Simulation summary

Calculations on tetragonal Mg₃AuZn₂ (P4/mmm) with DFT-PBEsol yield a theoretical VBM–CBM gap of 0.0 eV.
Calculations on tetragonal Na₂TeO₄ (I4/mmm) with DFT (r2SCAN) yield a theoretical VBM–CBM gap of 2.0 eV.
With RS-DDH+SOC, we obtain for hexagonal WN₂ (P6₄22) a theoretical VBM–CBM gap of 1.5 eV.
Calculations on monoclinic Cu₂CdSiSTe₂Se (Cm) (+3.6% [100]/[010] shear strain) with GW (G0W0 from HSE06) yield a theoretical VBM–CBM gap of 1.3 eV.
With HISS, we obtain for CoNiCuSn2 (P3m1) a theoretical VBM–CBM gap of 0.0 eV.
With hybrid DFT (HSE06), we obtain for NiPt5Cu4Ga2 (C2/m) (at 8 GPa) a theoretical VBM–CBM gap of 0.0 eV.
Calculations on tetragonal Sc₂RuPd (P4/mmm) with DFT-PBEsol yield a theoretical VBM–CBM gap of 0.0 eV.
Calculations on In5N2PAs2 (R3m) (+1.6% biaxial strain in the (0001) plane) with hybrid DFT (HSE06) yield a theoretical VBM–CBM gap of 0.0 eV.
With PBEsol+DMFT, we obtain for SrLaNi4 (F-43m) a theoretical VBM–CBM gap of 0.0 eV.
Calculations on tetragonal CsMg₄As₃ (P4/mmm) with LDA (VWN) yield a theoretical VBM–CBM gap of 1.2 eV.
With hybrid DFT (HSE06), we obtain for tetragonal ZnPd₅Al₄ (P4/mmm) (with the lattice vectors of MgPd₅Al₄) a theoretical VBM–CBM gap of 0.0 eV.
Calculations on monoclinic NaTlZnS₂ (C2/m) (with the lattice vectors of NaTlCdS₂) with DD-r2SCANH+SOC yield a theoretical VBM–CBM gap of 2.6 eV.
Calculations on rhombohedral NaZnSH (R3̄m) with DSH yield a theoretical VBM–CBM gap of 5.1 eV.
With HISS, we obtain for hexagonal Ag₅Se (P6̄2m) a theoretical VBM–CBM gap of 0.0 eV.
With hybrid DFT (HSE06), we obtain for YHfZn2 (P4/mmm) a theoretical VBM–CBM gap of 0.0 eV.
Calculations on orthorhombic HfIn₃ (Fmmm) with DFT-PBEsol yield a theoretical VBM–CBM gap of 0.0 eV.
Calculations on monoclinic In₂GaAl₂P₃Sb₂ (Cm) with hybrid DFT (HSE06) yield a theoretical VBM–CBM gap of 1.0 eV.
Calculations on tetragonal BeAg₂SiS₄ (I4̄) with hybrid DFT (HSE06) yield a theoretical VBM–CBM gap of 3.4 eV.
With LAK, we obtain for rhombohedral InGa₃P₃As (R3m) (biaxially strained by -1% in the (0001) plane) a theoretical VBM–CBM gap of 1.2 eV.
Calculations on rhombohedral Na₂PtI₆ (R3̄) (uniaxial strain ∥ [112̄0]: +3%, transverse dimensions constant) with r2SCAN+D3(BJ) yield a theoretical VBM–CBM gap of 1.2 eV.
Calculations on orthorhombic Sn₂AlNbO₆ (Pmm2) (with the lattice vectors of Pb₂AlNbO₆) with DFT (LDA) yield a theoretical VBM–CBM gap of 1.3 eV.
With DFT (r2SCAN), we obtain for cubic BaCa₃Te₄ (Pm3̄m) (with the lattice vectors of BaSr₃Te₄) a theoretical VBM–CBM gap of 2.2 eV.
Calculations on Ga2AlP2Bi (I-4m2) with hybrid DFT (HSE06) yield a theoretical VBM–CBM gap of 0.6 eV.
Calculations on Ag2GaBO4 (I-4) (+1.5% biaxial strain in the (001) plane) with DFT (LDA) yield a theoretical VBM–CBM gap of 0.4 eV.